We ran HSE06 on r2SCAN geometries on an O atom (bonded to 1 In and 3 Zn at 1.93 to 2.13 Å) in amorphous In-Ga-Zn-O (In:Ga:Zn = 3:1:2) (defect-free, quenched sample 7) (remark: such values missed their lab check; a learned potential made the glass) and found that its ¹⁷O C_Q is 2.03 MHz.
We ran DFT (r2SCAN) on an O atom (bonded to 3 Ga; 3.76 Å from the defect) at interstitial H (charge +1; as a hydroxyl; nearest metals Ga at 2.4 Å, Ga at 2.5 Å, In at 2.5 Å, Ga at 2.8 Å and Ga at 2.9 Å) in a-InGaO (In:Ga = 1:5) (remark: such values missed their lab check; a learned potential made the glass) and found that its ¹⁷O C_Q is 6.04 MHz and its EFG asymmetry parameter η is 0.41.
We ran LAK on r2SCAN geometries on an O atom (of a hydroxyl; neighbours In at 2.13 Å (which has 6 O), In at 2.13 Å (5 O); H at 0.972 Å; 0.97 Å from the defect) at interstitial H (charge +1; as a hydroxyl; nearest metals In at 2.6 Å, In at 2.7 Å, Zn at 2.8 Å, Zn at 3.0 Å and In at 3.1 Å) in low-density a-InGaZnO4 model with ρ = 5.53 g·cm⁻³ (remark: such values missed their lab check; a learned potential made the glass) and found that its ¹⁷O C_Q is -6.86 MHz and its EFG asymmetry parameter η is 0.74.
We ran LAK on r2SCAN geometries on an O atom (bonded to 1 In and 4 Zn; 3.39 Å from the defect) at interstitial H (charge +1; as a hydroxyl; nearest metals Zn at 2.5 Å, Zn at 2.5 Å, Zn at 2.5 Å, Zn at 2.6 Å and Zn at 2.7 Å) in a-InZnO (In:Zn = 1:3) (remark: such values missed their lab check; a learned potential made the glass) and found that its ¹⁷O C_Q is 2.75 MHz.
We ran LAK on r2SCAN geometries on an O atom (bonded to 1 In and 2 Ga; 2.80 Å from the defect) at an O vacancy holding one H (charge +1; as H on metal; the missing O was bonded to 1 In and 2 Ga; nearest metals Ga at 1.7 Å, In at 2.2 Å, Ga at 2.4 Å, Ga at 2.7 Å and Ga at 3.5 Å) in a-InGaO (In:Ga = 3:1) (remark: such values missed their lab check; a learned potential made the glass) and found that its ¹⁷O C_Q is 4.79 MHz.
We ran HSE06 on r2SCAN geometries on an O atom (bonded to 3 Zn; 2.79 Å from the defect) at an O vacancy (charge 0; the missing O was bonded to 1 Ga and 2 Zn; nearest metals Zn at 1.3 Å, Ga at 1.8 Å, Zn at 2.8 Å, Ga at 3.0 Å and Zn at 3.1 Å) in a-GaZnO (Ga:Zn = 2:1) (remark: such values missed their lab check; a learned potential made the glass; includes a lasting rearrangement of the glass) and found that its ¹⁷O C_Q is 4.62 MHz.
We ran DFT (r2SCAN) on an O atom (bonded to 3 Ga; 3.01 Å from the defect) at interstitial H (charge -1; as a hydroxyl; nearest metals Ga at 2.5 Å, Ga at 2.6 Å, Ga at 2.6 Å, Ga at 2.7 Å and Ga at 3.0 Å) in amorphous-phase Ga2O3 (remark: such values missed their lab check; a learned potential made the glass; metals trap two of the electrons, and in HSE06 such forms are almost never as stable as charge +1) and found that its ¹⁷O C_Q is 6.94 MHz and its EFG asymmetry parameter η is 0.39.
When an O atom (bonded to 1 Ga and 3 Zn at 1.83 to 2.30 Å) in a-GaZnO (Ga:Zn = 1:5) (defect-free, quenched sample 1) is calculated with r2SCAN with semicore states (remark: such values missed their lab check; a learned potential made the glass), the ¹⁷O C_Q is 2.47 MHz.
We ran DFT (r2SCAN) on an O atom (bonded to 2 In and 2 Ga; 2.98 Å from the defect) at an O vacancy (charge 0; the missing O was bonded to 2 In and 2 Ga; nearest metals Ga at 1.5 Å, Ga at 1.7 Å, In at 2.3 Å, In at 2.4 Å and Ga at 3.4 Å) in amorphous In-Ga-Zn oxide (In:Ga:Zn = 4:1:1) (remark: such values missed their lab check; a learned potential made the glass; the structure isn't a minimum in HSE06) and found that its ¹⁷O C_Q is -2.18 MHz and its EFG asymmetry parameter η is 0.65.
When an O atom (bonded to 3 Ga at 1.87 to 1.98 Å) in amorphous In-Ga-Zn-O (In:Ga:Zn = 2:2:1) (defect-free, quenched sample 2) is calculated with HSE06 on r2SCAN geometries (remark: such values missed their lab check; a learned potential made the glass), the ¹⁷O C_Q is 6.33 MHz.
We ran LAK on r2SCAN geometries on an O atom (bonded to 2 In, 1 Ga and 1 Zn; 3.89 Å from the defect) at interstitial H (charge +1; as a hydroxyl; nearest metals Ga at 2.4 Å, In at 2.5 Å, Zn at 2.6 Å, In at 2.6 Å and Zn at 3.0 Å) in amorphous In-Ga-Zn-O (In:Ga:Zn = 2:1:1) (remark: such values missed their lab check; a learned potential made the glass) and found that its ¹⁷O C_Q is 2.15 MHz.
We ran LAK on r2SCAN geometries on an O atom (bonded to 4 In at 2.15 to 2.32 Å) in amorphous In-Ga-Zn-O (In:Ga:Zn = 10:1:1) (defect-free, quenched sample 2) (remark: such values missed their lab check; a learned potential made the glass) and found that its ¹⁷O C_Q is 1.61 MHz.
We ran DFT (r2SCAN) on an O atom (bonded to 1 In, 1 Ga and 1 Zn; 3.00 Å from the defect) at an O vacancy holding one H (charge +1; as H on metal; the missing O was bonded to 2 In and 1 Ga; nearest metals Ga at 1.8 Å, In at 2.1 Å, In at 2.2 Å, Ga at 3.1 Å and Ga at 3.2 Å) in amorphous In-Ga-Zn oxide (In:Ga:Zn = 1:3:2) (remark: such values missed their lab check; a learned potential made the glass) and found that its ¹⁷O C_Q is 4.48 MHz and its EFG asymmetry parameter η is 0.72.
When an O atom (bonded to 1 Ga and 3 Zn; 3.08 Å from the defect) at an O vacancy holding two H (charge +2; as one H on metal and a hydroxyl; the missing O was bonded to 1 Ga and 2 Zn; nearest metals Ga at 1.8 Å, Zn at 1.9 Å, Zn at 2.9 Å, Ga at 3.3 Å and Zn at 3.4 Å) in amorphous In-Ga-Zn-O (In:Ga:Zn = 1:1:4) is calculated with LAK on r2SCAN geometries (remark: such values missed their lab check; a learned potential made the glass), the ¹⁷O C_Q is -2.78 MHz.
We ran DFT (r2SCAN) on an O atom (bonded to 1 In and 3 Ga; to 1 In and 2 Ga without the defect; 3.07 Å from the defect) at an O vacancy (charge +2; the missing O was bonded to 1 In and 2 Ga; nearest metals Ga at 1.8 Å, In at 2.3 Å, Ga at 2.7 Å, Ga at 2.8 Å and In at 3.2 Å) in a-InGaO (In:Ga = 1:1) (remark: such values missed their lab check; a learned potential made the glass; includes a lasting rearrangement of the glass) and found that its ¹⁷O C_Q is -2.94 MHz and its EFG asymmetry parameter η is 0.67.
When an O atom (bonded to 3 Ga at 1.86 to 1.89 Å) in a-InGaO (In:Ga = 1:2) (defect-free, quenched sample 1) is calculated with LAK on r2SCAN geometries (remark: such values missed their lab check; a learned potential made the glass), the ¹⁷O C_Q is 3.39 MHz.
When an O atom (bonded to 4 In at 2.08 to 2.55 Å) in amorphous In-Ga oxide (In:Ga = 2:1) (defect-free, quenched sample 1) is calculated with DFT (r2SCAN) (remark: such values missed their lab check; a learned potential made the glass), the ¹⁷O C_Q is -1.47 MHz and the EFG asymmetry parameter η is 0.82.
When an O atom (bonded to 1 Ga and 3 Zn; 3.18 Å from the defect) at interstitial H (charge -1; as H on metal; nearest metals Zn at 1.6 Å, Ga at 2.2 Å, Ga at 2.4 Å, Ga at 2.9 Å and Ga at 3.0 Å) in a-GaZnO (Ga:Zn = 1:1) is calculated with LAK on r2SCAN geometries (remark: such values missed their lab check; a learned potential made the glass; usually not the lowest form at this charge), the ¹⁷O C_Q is 2.08 MHz.
When an O atom (bonded to 4 Zn; 2.74 Å from the defect) at interstitial H (charge -1; as a hydroxyl; nearest metals Zn at 2.3 Å, Zn at 2.3 Å, Zn at 2.6 Å, Zn at 2.7 Å and Zn at 2.9 Å) in a-InZnO (In:Zn = 1:5) is calculated with DFT (r2SCAN) (remark: such values missed their lab check; a learned potential made the glass; it may ionize in a larger cell; metals trap two of the electrons, and in HSE06 such forms are almost never as stable as charge +1), the ¹⁷O C_Q is -2.39 MHz and the EFG asymmetry parameter η is 0.64.
We ran HSE06 on r2SCAN geometries on an O atom (bonded to 3 In and 1 Ga; 3.17 Å from the defect) at interstitial H (charge +1; as a hydroxyl; nearest metals Ga at 2.4 Å, Zn at 2.8 Å, In at 2.8 Å, In at 3.4 Å and In at 3.5 Å) in amorphous In-Ga-Zn-O (In:Ga:Zn = 2:3:1) (remark: such values missed their lab check; a learned potential made the glass) and found that its ¹⁷O C_Q is -2.75 MHz.
When an O atom (bonded to 2 In, 1 Ga and 1 Zn at 1.85 to 2.32 Å) in amorphous In-Ga-Zn oxide (In:Ga:Zn = 1:3:6) (defect-free, quenched sample 1) is calculated with HSE06 on r2SCAN geometries (remark: such values missed their lab check; a learned potential made the glass), the ¹⁷O C_Q is 2.38 MHz.